Computed values

ordered CdTe0.8S0.2 (I-4) (temperature: 300) was studied in HSE06, where its HSE06 BTE lattice thermal conductivity κL in the best-conducting direction at room temperature equals 5.05 W/(m K), its κL,avg (300 K, isotopically pure, BTE, HSE06) equals 4.89 W/(m K), its relative contribution of four-phonon processes to the scattering of heat-carrying modes at room temperature, from the Boltzmann transport equation with HSE06 equals 18.6 %, its phonon MFP at 50% of cumulative κL at room temperature from the HSE06 Boltzmann transport equation equals 234.4 nm, its phonon thermal conductivity along a at room temperature from the BTE with HSE06 force constants equals 5.05 W/(m K) and its bb component of the lattice thermal conductivity tensor at room temperature (BTE with HSE06 force constants) equals 5.05 W/(m K). Na3WN3 (Cc) was studied in HSE06, where its HSE06 BTE lattice thermal conductivity κL in the best-conducting direction at room temperature equals 1.68 W/(m K). Within HSE06, CuCdAlTe3 (Cm) (temperature: 300) is found to have a HSE06 BTE lattice thermal conductivity κL in the best-conducting direction at room temperature of 5.81 W/(m K), a κL,avg (300 K, isotopically pure, BTE, HSE06) of 5.22 W/(m K), a relative contribution of four-phonon processes to the scattering of heat-carrying modes at room temperature, from the Boltzmann transport equation with HSE06 of 16.0 %, a phonon MFP at 50% of cumulative κL at room temperature from the HSE06 Boltzmann transport equation of 135.0 nm, a phonon thermal conductivity along a at room temperature from the BTE with HSE06 force constants of 4.76 W/(m K) and a bb component of the lattice thermal conductivity tensor at room temperature (BTE with HSE06 force constants) of 5.81 W/(m K). willemite-type zinc orthogermanate was studied in HSE06, where its HSE06 BTE lattice thermal conductivity κL in the best-conducting direction at room temperature equals 10.09 W/(m K). NaCa4B3N6 (Im-3m) was studied in HSE06, where its HSE06 BTE lattice thermal conductivity κL in the best-conducting direction at room temperature equals 2.53 W/(m K). Within HSE06, O3-NaScO2 (temperature: 300) is found to have a HSE06 BTE lattice thermal conductivity κL in the best-conducting direction at room temperature of 15.09 W/(m K), a κL,avg (300 K, isotopically pure, BTE, HSE06) of 12.26 W/(m K), a relative contribution of four-phonon processes to the scattering of heat-carrying modes at room temperature, from the Boltzmann transport equation with HSE06 of 9.2 %, a phonon MFP at 50% of cumulative κL at room temperature from the HSE06 Boltzmann transport equation of 14.5 nm, a phonon thermal conductivity along a at room temperature from the BTE with HSE06 force constants of 15.09 W/(m K) and a bb component of the lattice thermal conductivity tensor at room temperature (BTE with HSE06 force constants) of 15.09 W/(m K). Within HSE06+D3, SiSeS (P21/c) (temperature: 300) is found to have a HSE06 BTE lattice thermal conductivity κL in the best-conducting direction at room temperature of 7.45 W/(m K), a κL,avg (300 K, isotopically pure, BTE, HSE06) of 4.53 W/(m K), a relative contribution of four-phonon processes to the scattering of heat-carrying modes at room temperature, from the Boltzmann transport equation with HSE06 of 9.4 %, a phonon MFP at 50% of cumulative κL at room temperature from the HSE06 Boltzmann transport equation of 35.9 nm, a phonon thermal conductivity along a at room temperature from the BTE with HSE06 force constants of 1.85 W/(m K) and a bb component of the lattice thermal conductivity tensor at room temperature (BTE with HSE06 force constants) of 3.98 W/(m K). CuScTe2 (R3m) was studied in HSE06, where its HSE06 BTE lattice thermal conductivity κL in the best-conducting direction at room temperature equals 4.04 W/(m K). Within HSE06, Sc3BO6 (Pnma) (temperature: 300) is found to have a HSE06 BTE lattice thermal conductivity κL in the best-conducting direction at room temperature of 8.92 W/(m K), a κL,avg (300 K, isotopically pure, BTE, HSE06) of 8.13 W/(m K), a relative contribution of four-phonon processes to the scattering of heat-carrying modes at room temperature, from the Boltzmann transport equation with HSE06 of 4.2 %, a phonon MFP at 50% of cumulative κL at room temperature from the HSE06 Boltzmann transport equation of 43.7 nm, a phonon thermal conductivity along a at room temperature from the BTE with HSE06 force constants of 7.70 W/(m K) and a bb component of the lattice thermal conductivity tensor at room temperature (BTE with HSE06 force constants) of 7.56 W/(m K). Within HSE06, Cs2Te3 (Cmc21) is found to have a HSE06 BTE lattice thermal conductivity κL in the best-conducting direction at room temperature of 0.29 W/(m K). Within HSE06, CuHg2AlSe4 (I-4) is found to have a HSE06 BTE lattice thermal conductivity κL in the best-conducting direction at room temperature of 1.09 W/(m K). inverse spinel Zn2SnO4 (Imma) was studied in HSE06, where its HSE06 BTE lattice thermal conductivity κL in the best-conducting direction at room temperature equals 14.26 W/(m K).